Computed values

r²SCAN run on BeCu2Br3Cl (Cm, No. 8) finished: V/N = 22.9 Å^3/atom